Computed values

formula, symmetry, case, experiment, theory, result
Fe2TaAl, "I4/mmm, tetragonal", -, -, r2SCAN, bulk modulus 238 GPa
Cd6ZnSb2Te4, C2, (10-6) surface, -, r2SCAN+rVV10, ionization potential 5.07 eV
Hf4TaIr2Cu3Al2Sn3, C2, -, -, r2SCAN, shear modulus 75 GPa; Young's modulus 190 GPa
AgVOF4, P21/c, -, -, r2SCAN, density 4.56 g/cm³; energy above competing phases -75 meV/atom; cohesive energy 4.45 eV/atom
kesterite-type Cu2ZnSiTe4, -, -, "Cu2ZnSiTe4 (tetragonal, I-42m): band gap = 1.47 eV", r2SCAN, calculated band gap 0.74 eV
Rb2PtGeTe4, "I4/mcm, tetragonal", -, -, r2SCANh, calculated least direct gap 1.78 eV; calculated band gap with spin-orbit coupling 1.79 eV; density 5.63 g/cm³; energy above competing phases 44 meV/atom
AgCuCdSiSe4, I-4, (001) surface, -, r2SCAN, surface energy 0.27 J/m²
Ba6IrGa2, P-62m, -, -, r2SCAN, density 5.58 g/cm³; energy above competing phases 111 meV/atom; cohesive energy 3.01 eV/atom; states at Fermi level 0.69 per eV per atom